Computed values

Task: estimate the DFT-PBEsol result for ZrRbBr3 [P63/mmc].
Answer: electronic DOS in a window of about ±0.2 eV centered on the Fermi energy 0.575 states/eV per atom

Q: What does DFT (r2SCAN) give for MnVBaP2 [C2] (remark: doubtful)?
A: The net spin moment is 0.66 μB/atom.

Task: estimate the DFT-PBEsol result for Sn3CuBa [I4mm].
Answer: calculated bandgap 0.00 eV

Q: What does LDA+U give for monoclinic wolframite-type copper tungstate (remark: not the ground state)?
A: The calculated bandgap is 0.81 eV.
Experimentally, CuWO4 (P-1) has a band gap of 2.3 eV.

Task: estimate the PET-OMat-S (machine-learned potential) result for BaCa2GaO4F [I4/mcm] (-3% biaxial strain in the (001) plane, other dimensions held).
Answer: strain energy 18.94 meV/atom and average of the two in-plane principal stresses (tension taken as positive) -7.668 GPa

Task: estimate the DFT-PBEsol result for Sn3Si2GeN8 [Cm] (remark: without LO-TO splitting).
Answer: ω_max(Γ) 862 cm^-1

Task: estimate the hybrid DFT (HSE06) result for SrCa3Co2Ag2N2 [Fmmm].
Answer: GH 41.17 GPa, E_Hill 104.2 GPa, Hill-averaged Poisson ratio 0.266, polycrystalline longitudinal elastic wave velocity vl 5.081 km/s, speed of sound (shear waves, polycrystal) 2.870 km/s and Debye temperature derived from elastic moduli 356.7 K

Q: What does DFT-PBEsol give for AgCuBi2O4 [P-6m2] (cell parameters taken from Y2CuAgO4)?
A: The calculated bandgap is 0.22 eV.